Computed values

compound, symmetry, theory, result
N4 Zr3, Pnma, HSE06 + SOC, electrical conductivity per relaxation time σ/τ of the undoped material at 900 K 4e-05 ×10¹⁸ per Ω m s
ordered Cd0.8Zn0.2Te, R3m, HSE06 + SOC, electrical conductivity per relaxation time σ/τ of the undoped material at 600 K 1.1e-05 ×10¹⁸ per Ω m s